Computed values

The (0 0 1) face of HfNb2Sb [#63] (7.1 Å thick film) was studied in HISS, where its theoretical energy gap equals 0.00 eV.
Within r2SCANh, SrBi2HfS6 [#146] is found to have a theoretical energy gap of 2.43 eV.